Simulation summary

- ReFeP (space group P-62m), ISPIN = 1: r2SCAN meta-GGA density 12.98 g/cm³, cohesive energy 5.44 eV/atom, states at Fermi level 0.50 per eV per atom
- LiBePO4 (space group I-4): r2SCAN meta-GGA density 2.67 g/cm³, cohesive energy 5.55 eV/atom
- Zn(OH)2·H2O (space group Pna21): r2SCAN+rVV10 density 3.28 g/cm³, cohesive energy 3.63 eV/atom
- pyrochlore silver metaantimonate: GGA-PBE density 6.50 g/cm³, energy above competing phases 7 meV/atom, cohesive energy 3.86 eV/atom
- CuBS2 (space group Pna21): r2SCAN meta-GGA density 4.07 g/cm³, cohesive energy 4.44 eV/atom
- Sc6Be3Si8 (space group P-62m): r2SCAN meta-GGA density 3.18 g/cm³, energy above competing phases -16 meV/atom, cohesive energy 4.93 eV/atom, states at Fermi level 0.30 per eV per atom
- NiMn12Cl20F6 (space group P-3): r2SCAN+U density 3.00 g/cm³
- Rb2LiGdCl6 (space group Fm-3m): GGA-PBE density 3.12 g/cm³, energy above competing phases 10 meV/atom, cohesive energy 3.68 eV/atom